Formula, Space group, System, Method, Result
yttrium indium selenide (YInSe₂), "R3̄m, rhombohedral", "neutral interstitial H atom, supercell of 28 atoms", r²SCAN, max. displacement of host atoms 0.403 Å
In₆GaP₃As₄, "R3m, rhombohedral", -, HSE, heat of formation -0.35 eV/atom
Hf₂Mo₂C₃Si, "P3m1, trigonal", "Fe substituting for Mo (site 3 of 4), x_Fe = 25%", GGA-PBEsol, D(E) averaged from about 0.4 eV below to about 0.4 eV above EF 0.397 states/eV per atom
Sn5HgSe6, C2/m, "(010) surface, 6.3 Å film", optPBE-vdW, D(E) averaged from about 0.2 eV below to about 0.2 eV above EF 0.303 states/eV per atom
L12 TiPt₃, "Pm3̄m, cubic", "In substituting for Pt, x_In = 8.33%", GGA-PBEsol, D(E) averaged from about 0.4 eV below to about 0.4 eV above EF 1.023 states/eV per atom
Ga₃Al₃P₄As₂, "Pm, monoclinic", "neutral Al self-interstitial, supercell of 24 atoms", HSE, theoretical width of the largest electronic gap close to EF 0.866 eV; theoretical highest occupied to lowest unoccupied eigenvalue gap 0.000 eV
LiNbO3-type zinc metatitanate, -, "Ir substituting for Ti, 1/8 substitution", r2SCAN+rVV10, net μ_spin per cell 1 μ_B
Hf₃Ru₂Ni intermetallic, "P4/mmm, tetragonal", "(110) facet, 9.0-Å-thick slab", SevenNet-0 (machine-learned potential), surface energy γ 1.52 J m⁻²